DFT results

We ran r2SCAN+U on CaV2O5 (space group Pmmn, #59) and found that its convex hull distance ΔE_hull is 0.0 meV atom⁻¹ and its volumetric mass density is 3.69 g/cm³.